DFT results

At the HSE06 (relaxed in HSE06) level, a substitutional chlorine impurity (Cl_O) in amorphous In-Ga-Zn-O of composition In:Ga:Zn = 1:3:2 (avg. over sites) (remark: a learned potential made the glass; not checked against measurements) shows a reaction energy for filling the oxygen vacancy with ½Cl2 (charge state 0 → +1, Fermi level at the CBM, negative if favorable) of -0.92 eV and a reaction energy for filling the oxygen vacancy with ½Cl2 (charge state +2 → +1, Fermi level at the CBM, negative if favorable) of -1.66 eV.
At the r²SCAN level, migration of the In interstitial in corundum (Al2O3) (path: the lowest for long-range travel, charge +3) (remark: not checked against measurements) shows a lowest eigenvalue of the saddle-point elastic dipole tensor relative to the orientation-averaged ground state (positive for lattice expansion) of -11.9 eV, a second-largest eigenvalue of the migration dipole tensor P_sad − ⟨P_gs⟩, ground state averaged over its orientations, positive sign for dilation of 0.6 eV and a highest principal value of the activation elastic dipole tensor (saddle point minus orientation-averaged ground state, positive for expansion) of 40.2 eV.
According to r²SCAN+rVV10, a rearranged form of bare β-Ga2O3(010), after adsorbing 5.1 HBr per nm² (1.37 nm² cell) (remark: a rebuilt layer, which a real surface needn't reach; from a provisional projection) has a mean Br-Ga ICOHP for added bromine bonded to 1 Ga of -6.08 eV and a mean Br-Ga bond order (ICOBI) for added Br bonded to 1 Ga of 0.84.
According to PBEsol, a perovskite cell of 8 SrZrO3 units with 2 of its strontium atoms replaced by barium (single stress-free SQS, space group P21/m, pseudocubic axes a ≤ b ≤ c, single-domain response at 0 K and constant strain) (remark: the same calculation in r2SCAN+rVV10 missed its lab check) has a smallest eigenvalue of the static dielectric tensor of 36.0, a principal static dielectric constant ε_2 (ε_1 ≤ ε_2 ≤ ε_3) of 42.8 and a static dielectric constant κ along the highest-permittivity principal axis of 45.4.